## thermal ALD process for Al3Ta with TaCl5 as the first precursor and Al(CH3)3 as the second reactant on Al-terminated Al3Ta(110), doses: 10 Pa for 2 s then 100 Pa for 10 s, with 5 s purges
a mean-field microkinetic model on optB88-vdW//rev-vdW-DF2 (worse than guessing on published processes) results
remark: this model missed its lab check; saturation is unsure, as dense layers rebuild the surface; self-limited growth, off the film's composition, with solid TaC favoured
net Al GPC at 300 °C: 0.019 atoms/nm²
net Ta GPC at 300 °C: 0.23 atoms/nm²